Calculated properties

When monoclinic Cs$_{2}$Te$_{5}$ (space group C2/m, #12) is calculated with r2SCAN, the mean distance between the cesium site and the 10 closest atoms is 4.045 Å.